compound & space group & method & plasma energy [eV] & Fermi-surface rms average of v$_{F}$ [×10⁵ m/s] & ρ·λ [×10⁻¹⁶ Ω m²] & lowest plasma frequency ω$_{p}$ [eV] & largest principal plasma frequency [eV] & figure of merit ρλ along the optimal transport axis [×10⁻¹⁶ Ω m²] \\
\hline
MoFe$_{2}$ZnN & #123 & DFT-r2SCAN & 3.51 & 3.35 & 14.3 & 2.86 & 4.55 & 9.06 \\
Mn$_{20}$Si$_{12}$C & #10 & DFT-r2SCAN & 2.56 & 2.60 & 22.9 & 2.10 & 3.17 & 15.1 \\
ScInAl2 & P4/mmm & DFT-r2SCAN & 5.78 & 8.62 & 14.0 & 5.58 & 6.18 & 12.0 \\
Sc$_{4}$Ag$_{3}$Ga$_{2}$ & #12 & DFT-r2SCAN & 3.10 & 3.26 & 17.8 & 2.67 & 3.78 & 12.1 \\